kravtsovite (Ag2PdS), (010) surface by r²SCAN -> surface energy 0.72 J m⁻²
Pd5Sb3 in C2/c, (110) surface by r²SCAN -> workfunction 4.70 eV
H4MnO8P2 in C2/c, #15 by r²SCAN+U+rVV10 -> magnetic moment 0.00 μB per atom
Ho2SrTe4 in Pnma, #62 by r²SCAN+rVV10 -> ρ 6.56 g/cc, decomposition energy (negative if stable) -3 meV/atom